fcc Cu(111)/O/fcc Cu(111) junction with 28.6 O atoms per nm², layers listed bottom-up, with close-packed rows aligned and the two leads in twin orientation by r²SCAN (remark: an idealized interface; a lower structure may exist) → Bader net charge per nm² of interface, O -32.5 e/nm²
beta-Ga2O3 [C2/m], Be on Ga's site next to C on O's site, charge 0, spin 1/2, on the Ga site with 4 O at a mean 1.84 Å and the O site with 3 Ga at a mean 1.87 Å, about C1 symmetry, nucleus: Be with 3 O at 1.61 to 1.67 Å, part of the defect, 2.35 Å from the atom with the most spin by PBEsol on HSE06 geometries (remark: this charge is never the stable one) → isotropic hyperfine coupling constant for ⁹Be -3.23 MHz, axial component b of the beryllium-9 hyperfine tensor (A∥ = A$_{iso}$ + 2b) -1.61 MHz, e²qQ/h (⁹Be) 1.57 MHz, integrated spin magnetization in the atom's Voronoi volume 0.070 electrons
amorphous In-Ga-Zn oxide (In:Ga:Zn = 4:1:1), In atom (bonded to 5 O; 3.72 Å from the defect) at an O vacancy holding one H (charge +1; as H on metal; the missing O was bonded to 3 In; nearest metals In at 2.1 Å, In at 2.2 Å, In at 2.2 Å, In at 3.0 Å and In at 3.5 Å) by LAK on r2SCAN geometries (remark: such values missed their lab check, which had only other elements; a learned potential made the glass) → quadrupole coupling constant C_Q of ¹¹⁵In 286 MHz
amorphous SiO2 with 4.1 F per nm², C atom (bonded to 3 C and Hf; one of 2 alike) of intact adsorbed Hf(MeCp)2Me(OMe), coverage 0.69 per nm² by PBEsol ΔSCF on r2SCAN+rVV10 geometries (remark: its lab check passed, but had no case like this; one small patch, and a learned potential made the glass; the surface is metastable, as it has a lower form; partly dissociated, with a bond stretched by over 18%) → binding energy E$_{b}$ of the carbon 1s level with respect to the vacuum level of the surface without adsorbates (calibrated to one measured line) 290.62 eV
first transition state in the aqueous cleavage of the Si-O bond of SiF3-OTi(OH)3 (a cluster model of a silicate of Ti) by water, 3 further explicit waters, in pure water, associative path; at this point: Si-O forms and H transfer by B3LYP-D4/C-PCM → length of the Si–O bond to the leaving group 1.617 Å, imaginary frequency magnitude 577 1/cm, interatomic distance r(Si-O) for the developing bond 1.892 Å, forming bond–leaving group bond angle 89 degrees
free-standing (0001) film of 4 cation layers cut from hexagonal (P-3m1) La$_{2}$O$_{3}$, planes indexed in a 3.9 × 3.9 × 6.1 Å lattice, strained by -2% along both in-plane axes, bare surfaces by HSE06 on r2SCAN+rVV10 geometries (remark: not checked against measurements; the k-mesh can miss a band edge) → ionization energy averaged over both surfaces 6.70 eV, mean of the top- and bottom-surface EAs 1.07 eV, computed E$_{gap}$ (counting any surface states) 5.64 eV
amorphous InGaZnO4 with 6.9 OH per nm², reaction O-TaCl4* + H2O → O-TaCl3(OH)* + HCl (co-reactant's ligand exchange; following O-H* + TaCl5 → O-TaCl4* + HCl; the grafted Ta is bonded to one O and one OH of the surface), 1.16 nm² cell by RPBE//r2SCAN+rVV10 (remark: r2SCAN+rVV10 missed its lab check on barriers; a higher saddle may lie on the way; one patch of a glass that a learned potential made; other bonds change too) → highest minimum-to-saddle barrier 0.52 eV
amorphous InGaO_x (In/Ga = 1/1), O atom (bonded to 2 In and 1 Ga; 3.74 Å from the defect) at an O vacancy holding one H (charge -1; as H on metal; the missing O was bonded to 2 In and 1 Ga; nearest metals Ga at 1.5 Å, In at 1.8 Å, In at 2.3 Å, Ga at 3.0 Å and Ga at 3.3 Å) by r²SCAN (remark: not checked against measurements; a learned potential made the glass; it may ionize in a larger cell; metals trap two of the electrons, and in HSE06 such forms are almost never as stable as charge +1; without the cell's charged background, about 0.2 eV higher per unit of positive charge; with the core hole its sign may differ) → O 1s binding energy shift in the initial-state approximation, relative to the O mean in the pristine film 0.11 eV, initial-state ΔBE(O 1s) vs. the same atom without the defect -0.15 eV
zinc-blende GaP [F-43m], Sn on P's site, charge +1, spin 1, about C3v symmetry, nucleus: P with 4 Ga at 2.32 to 2.37 Å, 3.99 Å from the atom with the most spin, mean of 3 alike by DD-PBE0 on HSE06 geometries (remark: the ground state is unsure) → integrated spin magnetization in the atom's Voronoi volume 0.025 electrons
2×1-reconstructed Si(100) slab with both atoms of every dimer singly H-terminated, surface Si atom (bonded to 2 H and 2 Si; 0.1 Å above the adsorbate-free surface's top heavy atom) beside adsorbed atomic H, adsorbed at an areal density of 0.85/nm² by r2SCAN ΔSCF on r2SCAN+rVV10 geometries (remark: its lab check passed, but had no case like this; a bond of the surface opens) → binding energy E$_{b}$ of the silicon 2p3/2 level with respect to the vacuum level of the surface without adsorbates (calibrated to one measured line) 104.29 eV, silicon 2p3/2 core-electron binding energy shift (ΔCEBE) from the same level in the substrate 0.44 eV, Si 2p3/2 core-level shift excluding final-state screening, relative to the same line of the substrate -0.09 eV, final-state contribution to the Si 2p3/2 core-level shift relative to the substrate peak 0.53 eV
clean β-Si$_{3}$N$_{4}$(0001) slab, surface Si atom (bonded to 3 N, and to C of the adsorbate; 0.2 Å below the adsorbate-free surface's top heavy atom; one of 2 alike) beside reacted MgCp2 (split into C5H5Mg (on N and Si) and C5H5 (on Si)), adsorbed at an areal density of 0.67/nm² by r2SCAN ΔSCF on r2SCAN+rVV10 geometries (remark: its lab check passed, but had no case like this; the surface is metastable, as it has a lower form; other products may be lower) → binding energy E$_{b}$ of the silicon 2p3/2 level with respect to the vacuum level of the surface without adsorbates (calibrated to one measured line) 106.69 eV, silicon 2p3/2 core-electron binding energy shift (ΔCEBE) from the same level in the substrate -0.12 eV, Si 2p3/2 core-level shift excluding final-state screening, relative to the same line of the substrate 0.00 eV, final-state contribution to the Si 2p3/2 core-level shift relative to the substrate peak -0.12 eV
Ag migration along the coincidence-lattice interface of Cu(111) with Si-terminated 3C-SiC(111), surface cell ratio 13:9, misorientation 13.9°, ε1 = -1.4% and ε2 = -1.4% in SiC by r²SCAN (remark: this method missed its lab check; an idealized interface) → energy penalty for substitutional occupancy by Ag relative to its most stable state there 0.00 eV, energy of the Ag–vacancy pair on the Cu lattice sites above the Ag ground-state configuration there 0.81 eV